First-principles data

Within HSE06+D3, Ga2S4Zn (P-3m1, #164) (in the unit cell of ZnIn2S4) is found to have a calculated energy gap of 1.1 eV. HfS4V (I-4, #82) (alternating spin-up and spin-down (110) planes) was studied in PBEsol+SOC, where its maximum spin magnetic moment on a single atom equals 0.750 μ_B, its maximum on-site orbital magnetic moment (absolute value) equals 0.017 μ_B and its total energy referenced to the ferromagnetically initialised calculation equals 17.20 meV per V atom. Mg2GaVO6 (R3) (on the lattice of Mg2InVO6) was studied in GGA-PBEsol, where its CBM effective mass equals 1.10 m_0. Fe2Mn3Pt (P-3m1, #164) was studied in GGA-PBEsol, where its electronic density of states near the Fermi level (within about 0.2 eV) equals 0.827 states/eV per atom, its spin polarisation in the vicinity of the Fermi level equals 71.90 % and its maximum spin magnetic moment on a single atom equals 2.593 μ_B.